Calculated properties

Formula & Symmetry & System & Method & Result \\
\hline
Au3Cu4Si & P4/mmm & at 6 GPa & GGA-PBEsol & volume per atom 13.3 A^3/atom \\
WO3 & P-421m & uniaxially strained by -1.6% along [001] & GGA-PBEsol & strain-induced change in total energy 1.500 meV per atom; uniaxial stress σ (positive in tension) -1.842 GPa \\
AgCuBi & I4/mmm & - & PBEsol+D3(BJ) & volume per atom 18.6 A^3/atom \\
Au4B & R-3m & -1.6% biaxial strain in the (0001) plane & PET-OMat-S (machine-learned potential) & strain-induced change in total energy 3.666 meV per atom; average in-plane stress (tensile positive) -2.013 GPa \\